Calculated properties

Task: estimate the PBEsol result for Sr substituting for Rb in Rb2K2CdP2 (space group R-3m) (1 out of 8) (remark: doubtful: the moment doesn't fit the electron count, so bands are partly filled on this k-mesh).
Answer: net spin magnetisation per cell 0.750 Bohr magnetons and maximum atom-resolved spin moment 0.053 Bohr magnetons

Task: estimate the OFR2 result for SrRuO3 (space group Imma).
Answer: enthalpy of formation -1.95 eV per atom